Simulation summary

tetragonal Mg9PtAu8Sn9 in I-4m2 / r²SCAN / shear modulus 32 GPa / Young's modulus 84 GPa
monoclinic Y11W12O45(BO3) in Cm / r2SCAN+U / shear modulus 66 GPa / Young's modulus 172 GPa
tetragonal WIr8Pb in I4/mmm / r²SCAN / formation energy per atom -0.11 eV/atom
rhombohedral Ti3C2Sb2 in R-3m / r²SCAN / net magnetization 0.00 μ_B/atom
rhombohedral SrGa2Br6 in R3 / vdW-DF-cx / density 3.78 g cm⁻³ / formation energy with respect to competing phases 20 meV/atom
Rh2O3 in Pbcn / r²SCAN / shear modulus 124 GPa / Young's modulus 320 GPa
monoclinic Lu2Hf3N6 in C2/m / PBEsol / volume per atom 13.0 Å^3/atom
Pd3GeSi2 in P21/c, (100) surface / r²SCAN / workfunction 4.70 eV
rhombohedral Ba13CaAcBi7In6O42 in R3 / r2SCANh / formation energy per atom -2.17 eV/atom
rhombohedral GaAlSe3(11-26) surface in R3m / r2SCAN+rVV10 / γ_surf 0.55 J m-2
hexagonal NaCdAlF6 in P6_322 / HSE06 / calculated Eg 7.26 eV
trigonal BiTiRuO6 in P312, neutral Ti-site vacancy, Ti-rich / r²SCAN / E_form 11.81 eV
trirutile-type magnesium tantalate / r²SCAN / shear modulus 102 GPa / Young's modulus 259 GPa
cubic Os3Ga2As5 in I-43m / r²SCAN / calculated min. direct gap 0.95 eV
La4O5Te in P-3m1 / r²SCAN / bulk elastic modulus 104 GPa
In32GeBi30Te in Pmm2, (001) surface, slab: large / r²SCAN / r²SCAN adsorption energy of H -0.37 eV / r²SCAN adsorption energy of Cl -0.99 eV / r²SCAN adsorption energy difference ΔE_H* − ΔE_Cl* 0.61 eV
CaZnO2 in Pnma / the study of doping limits (r2SCAN, against HSE06's band edges) / lowest Fermi level attainable by p-type doping, referenced to the VBM 0.67 eV / upper limit of the Fermi level under n-type doping, measured down from the CBM 0.26 eV
FeIr2Be in Fm-3m / r²SCAN / net magnetization 1.03 μ_B/atom
orthorhombic Rb2Rh4SiAs3 in Amm2 / r²SCAN / volume per atom 22.7 Å^3/atom
hexagonal KCaY(PO4)2 in P6_4 / r²SCAN / formation energy per atom -3.08 eV/atom
rhombohedral Ba4AgTa3O12 in R-3 / r²SCAN / volume per atom 14.7 Å^3/atom
rhombohedral Pd2Pt3Hg2Bi4(0001) surface in R-3m / RPBE / adsorption energy of atomic oxygen at the GGA-RPBE level 2.09 eV / DFT-RPBE OOH adsorption energy 3.94 eV / RPBE ΔΔE_ads (O − OOH) -1.86 eV
orthorhombic Sc5HfSe8 in Immm / r²SCAN / formation energy per atom -1.87 eV/atom
tetragonal aluminum sulfide in I4_1/amd / vdW-DF3-opt2 / formation energy per atom -1.18 eV/atom [experiment: Al2S3 (P61): formation enthalpy -172.9 kcal/mol (298 K, combustion microbomb calorimetry)]